Calculations on MgCd2Zn3S6 in P31m with DFT (LDA) (remark: doubtful: it includes the strain energy of another functional's geometry) yield a formation energy referenced to the P3m1 phases of MgZnS2 and CdZnS2 of -1.856 meV atom⁻¹.